Computed values

bare TiN(100), reaction [C4H9O3P]H* + MoF6 → [C4H9O3P]MoF5* + HF at a full inhibitor layer of butylphosphonic acid (bound by BuPO3H2 → PC4H10O3* + ½ H2; 5.6 per nm²), 1.78 nm² cell
functional: rev-vdW-DF2//r2SCAN+rVV10
remark: not checked against measurements; from a constrained structure, not a true saddle; its electronic state is in doubt
transition-state energy relative to the separated reactants: 3.57 eV

layered hexagonal (held flat) ZnO with Sr on 25% of the cation sites, stress-free, one quasi-random Zn36Sr12O48 cell
functional: HSE06 on r2SCAN+rVV10 geometries
remark: not checked against measurements
valence band edge relative to the wurtzite VBM, with levels aligned at the anions: 0.02 eV
CBM relative to wurtzite CBM (aligned at the anions): 0.00 eV